Within DFT-r2SCAN, triclinic CuMnPO5 (space group P-1) is found to have a harmonic average of the effective mass of holes over crystal directions of 1.775 m₀ and a highest spin moment of any atom of 3.711 Bohr magnetons. Within DFT-PBEsol, monoclinic indium germanate (sheared by +1.5% between the [001] and [010] axes) is found to have a harmonic average of the effective mass of holes over crystal directions of 1.211 m₀, a strain energy per atom of 0.577 meV atom⁻¹ and a σ_shear of 0.933 GPa. Pb3STeSe (space group C2/m) was studied in DFT-PBEsol (remark: doubtful), where its harmonic average of the effective mass of holes over crystal directions equals 0.105 m₀. monoclinic SnGeSe2 (space group Pm) was studied in r2SCAN+rVV10, where its harmonic average of the effective mass of holes over crystal directions equals 0.333 m₀. CBr3F (space group Pnma) (at 4.5 GPa) was studied in rVV10, where its harmonic average of the effective mass of holes over crystal directions equals 1.658 m₀. Within r2SCAN+D4, C7H9N (space group Fdd2) (remark: doubtful) is found to have a harmonic average of the effective mass of holes over crystal directions of 3.630 m₀. FrAg2CuS2 (space group C2/m) was studied in DFT-PBEsol, where its harmonic average of the effective mass of holes over crystal directions equals 0.607 m₀, its Voigt–Reuss–Hill shear modulus equals 8.08 GPa, its VRH-averaged elastic modulus E equals 20.57 GPa, its ν (Hill average) equals 0.273 and its polycrystalline longitudinal sound velocity equals 2.215 km/s. orthorhombic Ba5SrTi4O14 (barium strontium titanium oxide) (space group Amm2) was studied in PBEsol+U (remark: doubtful), where its harmonic average of the effective mass of holes over crystal directions equals 1.284 m₀. trigonal MgAl2ZrO6 (magnesium aluminum zirconium oxide) (space group P-3m1) was studied in DFT-r2SCAN (remark: doubtful), where its harmonic average of the effective mass of holes over crystal directions equals 2.121 m₀. tetragonal MgSnS2 (magnesium tin sulfide) (space group P4/nmm) was studied in DFT-r2SCAN, where its harmonic average of the effective mass of holes over crystal directions equals 0.574 m₀ and its optical transition energy (median) equals 4.013 eV. triclinic C3H6N8 (space group P-1) (external pressure of 0.5 GPa) was studied in rVV10 (remark: doubtful), where its harmonic average of the effective mass of holes over crystal directions equals 2.442 m₀. Within DFT-PBEsol, tetragonal K2ZnSnSe4 (potassium zinc tin selenide) (space group I-42m) is found to have a harmonic average of the effective mass of holes over crystal directions of 0.770 m₀, a Voigt–Reuss–Hill shear modulus of 14.36 GPa, a VRH-averaged elastic modulus E of 36.00 GPa, an elastic stiffness constant C11 of 42.20 GPa and an elastic stiffness constant C12 of 13.89 GPa. Within DFT-PBEsol, InGa2Sc3N6 (space group Amm2) (-1% biaxial strain in the (001) plane) is found to have a harmonic average of the effective mass of holes over crystal directions of 0.184 m₀, a strain energy per atom of 1.845 meV atom⁻¹ and a mean biaxial stress (tension positive) of -2.219 GPa. orthorhombic Li5PS4Cl2 (space group Amm2) (-4.5% uniaxial deformation along [010]) was studied in DFT (LDA), where its harmonic average of the effective mass of holes over crystal directions equals 1.039 m₀. Within rVV10, C8H10 (space group P21/c) (at 2 GPa) (remark: doubtful) is found to have a harmonic average of the effective mass of holes over crystal directions of 3.777 m₀. Within DFT (LDA), orthorhombic SnClI (space group Pnma) (remark: doubtful) is found to have a harmonic average of the effective mass of holes over crystal directions of 0.618 m₀. Within AM05, wurtzite zinc telluride (+2% uniaxial deformation along [11-20]) is found to have a harmonic average of the effective mass of holes over crystal directions of 0.233 m₀, a strain energy per atom of 2.173 meV atom⁻¹ and a uniaxial tensile stress (negative in compression) of 1.245 GPa. In the lab, unstrained ZnTe (zincblende, F-43m) shows a hole mass of 0.6 m_e. monoclinic Cu2SiS3 (space group Cc) ((001) biaxial strain, ε = -1.5%) was studied in DFT-PBEsol, where its harmonic average of the effective mass of holes over crystal directions equals 0.523 m₀, its strain energy per atom equals 4.438 meV atom⁻¹ and its mean biaxial stress (tension positive) equals -2.802 GPa. Within DFT-r2SCAN, Ruddlesden-Popper strontium orthotitanate is found to have a harmonic average of the effective mass of holes over crystal directions of 1.500 m₀. wurtzite zinc selenide (uniaxial ε_[1-100] = -2.25%, ε⊥ = 0) was studied in DFT-r2SCAN, where its harmonic average of the effective mass of holes over crystal directions equals 0.353 m₀, its strain energy per atom equals 3.914 meV atom⁻¹ and its uniaxial tensile stress (negative in compression) equals -2.481 GPa. When unstrained ZnSe (zincblende, F-43m) is measured, the hole mass is 0.6 m_e. C7H3ClN2O2 (space group P-1) (at 3 GPa) was studied in HSE06+D3(BJ) (remark: doubtful), where its harmonic average of the effective mass of holes over crystal directions equals 2.960 m₀. monoclinic K3AsP2 (space group C2/c) was studied in LMBJ (remark: doubtful), where its harmonic average of the effective mass of holes over crystal directions equals 3.138 m₀. Within DFT-r2SCAN, thortveitite-type zinc pyrovanadate (sheared by +5.4% between the [010] and [100] axes) (remark: doubtful) is found to have a harmonic average of the effective mass of holes over crystal directions of 2.393 m₀. antiperovskite Sr3GeO (space group Pnma) ((001) biaxial strain, ε = -0.75%) was studied in DFT-r2SCAN, where its harmonic average of the effective mass of holes over crystal directions equals 0.183 m₀, its strain energy per atom equals 0.989 meV atom⁻¹ and its mean biaxial stress (tension positive) equals -0.730 GPa.